Computed values

Within r2SCAN meta-GGA, HfTi2TaNbC4N (Imm2, #44) is found to have an atomic volume of 10.9 Å3/atom.
Within r2SCAN-L, Ru2GaAlGe (I4mm) is found to have an atomic volume of 14.0 Å3/atom.